Simulation summary

Formula, Space group, Case, Theory, Remark, Result
monoclinic hafnium(IV) oxide, P21/c, aluminum–silicon complex (Al_Hf–Si_Hf), hybrid DFT (HSE06), the host may rearrange around Al_Hf–Si_Hf(+2); the host may rearrange around Al_Hf(+1), binding energy (positive if they attract) (Fermi level at the host's own trapped hole's level) 0.71 eV
beta-trisilicon tetranitride, -, silicon–oxygen complex (Si_N–O_i), DFT (r2SCAN), Si_N–O_i(+1) can rearrange into a lower defect; the host may rearrange around Si_N–O_i(+1); Si_N–O_i can rearrange into a lower defect, binding energy (positive if they attract) (Si_N(+1) + O_i(0) → Si_N–O_i(+1)) 3.01 eV
wurtzite aluminium nitride, P63mc, carbon–zinc complex (C_N–Zn_Al), DFT (r2SCAN), C_N–Zn_Al(+3) has rearranged away from the named sites, binding energy (positive if they attract) (C_N(+3) + Zn_Al(0) → C_N–Zn_Al(+3)) 3.18 eV
baddeleyite (zirconium(IV) oxide), -, aluminum–nitrogen complex (Al_Zr–N_O), DFT (r2SCAN), the host may rearrange around N_O(+3), binding energy (positive if they attract) (Al_Zr(-1) + N_O(+3) → Al_Zr–N_O(+2)) 2.64 eV